r2SCAN+D3(BJ) run on HfSn3S3Se5 (No. 156) finished: minimum optical phonon frequency ω_min at the Γ point (imaginary modes negative) = 14.47 cm^-1
r2SCAN run on Au2AgZn (No. 123), at 12 GPa finished: minimum optical phonon frequency ω_min at the Γ point (imaginary modes negative) = 76.91 cm^-1
PET-MAD-S 1.6 (machine-learned potential) run on NaAgF2 (No. 194) finished: minimum optical phonon frequency ω_min at the Γ point (imaginary modes negative) = 51.53 cm^-1
PET-OMat-S (machine-learned potential) run on B20 NiSi (P213), +2.4% uniaxial strain along [111], other dimensions held finished: minimum optical phonon frequency ω_min at the Γ point (imaginary modes negative) = 109.6 cm^-1
PET-OMat-S (machine-learned potential) run on HfRu4Zn2Ge (No. 123) finished: minimum optical phonon frequency ω_min at the Γ point (imaginary modes negative) = 82.81 cm^-1
optPBE-vdW run on MnPd2Pb (No. 225), constrained to the MnPd2Sn lattice finished: minimum optical phonon frequency ω_min at the Γ point (imaginary modes negative) = 108.3 cm^-1
r2SCAN run on WFe3Si2 (P4/mmm), +1.5% uniaxial strain along [100] finished: minimum optical phonon frequency ω_min at the Γ point (imaginary modes negative) = 128.8 cm^-1
r2SCAN run on TiAlO3 (No. 148), under biaxial strain of -0.5% in the (0001) plane finished: minimum optical phonon frequency ω_min at the Γ point (imaginary modes negative) = -559.0 cm^-1
PBEsol run on Mg2BiSbO6 (No. 148) finished: minimum optical phonon frequency ω_min at the Γ point (imaginary modes negative) = 100.1 cm^-1, direction-averaged optical dielectric constant = 4.722, mean long-wavelength refractive index = 2.173, double refraction (n_e − n_o) = -0.061
r2SCAN run on BaLiIn3 (No. 119) finished: minimum optical phonon frequency ω_min at the Γ point (imaginary modes negative) = 51.51 cm^-1
HSE06 run on Pb2Cd2S3Se (No. 166), shear strain of +2.4% between the [1-100] and [0001] directions finished: minimum optical phonon frequency ω_min at the Γ point (imaginary modes negative) = 37.38 cm^-1
SevenNet-l3i5 (machine-learned potential) run on V2Ir3Mg (P4/mmm) finished: minimum optical phonon frequency ω_min at the Γ point (imaginary modes negative) = 70.20 cm^-1
r2SCAN+D3(BJ) run on Ba2H3Br (No. 164) finished: minimum optical phonon frequency ω_min at the Γ point (imaginary modes negative) = 71.49 cm^-1, direction-averaged optical dielectric constant = 3.976, mean long-wavelength refractive index = 1.994, double refraction (n_e − n_o) = -0.094
PBEsol run on M-YTaO4 (C2/c) finished: minimum optical phonon frequency ω_min at the Γ point (imaginary modes negative) = 115.4 cm^-1, isotropic average of the lattice thermal conductivity tensor at 300 K = 5.596 W/m·K, lattice thermal conductivity (κ_xx + κ_yy + κ_zz)/3 at 300 K with one isotope per element = 5.598 W/m·K
MACE-MPA-0 (machine-learned potential) run on Ba2Zn2SiGe (No. 187), constrained to the Ba2Zn2SiSn lattice finished: minimum optical phonon frequency ω_min at the Γ point (imaginary modes negative) = 56.78 cm^-1
r2SCAN run on CuSnBi (F-43m) finished: minimum optical phonon frequency ω_min at the Γ point (imaginary modes negative) = 73.70 cm^-1
PET-OMat-S (machine-learned potential) run on defect chalcopyrite MnGa2Se4 finished: minimum optical phonon frequency ω_min at the Γ point (imaginary modes negative) = 69.84 cm^-1
r2SCAN run on TiNbGaAl (Pmmm), -2% biaxial strain in the (100) plane finished: minimum optical phonon frequency ω_min at the Γ point (imaginary modes negative) = 163.4 cm^-1
r2SCAN run on baddeleyite-type ScOF finished: minimum optical phonon frequency ω_min at the Γ point (imaginary modes negative) = 87.67 cm^-1, direction-averaged optical dielectric constant = 3.509, mean long-wavelength refractive index = 1.873
PET-MAD-S 1.6 (machine-learned potential) run on Ti2MoAl3 (No. 65) finished: minimum optical phonon frequency ω_min at the Γ point (imaginary modes negative) = 196.9 cm^-1
PET-MAD-S 1.6 (machine-learned potential) run on MgCu2ZnGa2 (No. 164) finished: minimum optical phonon frequency ω_min at the Γ point (imaginary modes negative) = 65.54 cm^-1
r2SCAN run on Zr8AgAuIn2 (No. 12), under biaxial strain of +3% in the (001) plane finished: minimum optical phonon frequency ω_min at the Γ point (imaginary modes negative) = 55.74 cm^-1
vdW-DF2 run on BaRaCaSO6 (No. 216) finished: minimum optical phonon frequency ω_min at the Γ point (imaginary modes negative) = 113.0 cm^-1
HSE06 run on In3Ga2P4Sb (No. 8) finished: minimum optical phonon frequency ω_min at the Γ point (imaginary modes negative) = 60.73 cm^-1